Simulation summary

1. SnMg2SiN4 in #121: HSE06 (remark: doubtful: it includes the strain energy of another functional's geometry) energy relative to the I-4 order 29.66 meV/atom
2. zinc gallium sulfide (ZnGa2S4) in #39: PBE0 (remark: doubtful: it includes the strain energy of another functional's geometry) energy relative to the I-4 order 16.21 meV/atom
3. SnTiSrBaO6 in #129: MACE-MPA-0 (machine-learned potential) (remark: doubtful: the cells may differ in a second way, such as a distortion that only some of them made, so their differences needn't come from the stated change) energy relative to the I-4 order -6.064 meV/atom
4. indium gallium aluminum nitride (In2GaAlN4) in #40: PET-OMat-S (machine-learned potential) energy relative to the I-4 order 26.94 meV/atom
5. silver gallium aluminum sulfide (Ag2GaAlS4) in #40: LDA (remark: doubtful: it includes the strain energy of another functional's geometry) energy relative to the I-4 order 90.67 meV/atom
6. ZnIn2S4 in Ama2: LDA (remark: doubtful: it includes the strain energy of another functional's geometry) energy relative to the I-4 order 13.81 meV/atom
7. Hg2GeSe4 in #40: PBE (remark: doubtful: it includes the strain energy of another functional's geometry) energy relative to the I-4 order 82.02 meV/atom
8. Ag2PbGeS4 in Aem2: PBE (remark: doubtful: it includes the strain energy of another functional's geometry) energy relative to the I-4 order 69.72 meV/atom
9. ZnIn2Se4 in Aem2: PBEsol energy relative to the I-4 order 9.229 meV/atom
10. AlGaBiInSb4 in #40: LDA (remark: doubtful: it includes the strain energy of another functional's geometry) energy relative to the I-4 order -0.967 meV/atom
11. TiHfPbCaO6 in #112: PBEsol+U energy relative to the I-4 order 7.749 meV/atom
12. CdAg2SiSe4 in #39: PBEsol energy relative to the I-4 order 6.349 meV/atom